Calculated properties

p(2×2)-O/Ir(111) (0.25 ML, fcc hollow), surface Ir atom (bonded to O and 9 Ir, and to O of the adsorbate; 1.2 Å below the adsorbate-free surface's top heavy atom; one of 3 alike) beside reacted N2O (split into N2 (on Ir) and O (on Ir)), adsorbed at an areal density of 0.98/nm² / PBEsol ΔSCF on r²SCAN+rVV10 geometries (remark: other products may be lower) / Ir 4f7/2 BE (vs. E_F, one-point calibration to experiment) 61.07 eV / ΔE_B(Ir 4f7/2) relative to the substrate line 0.27 eV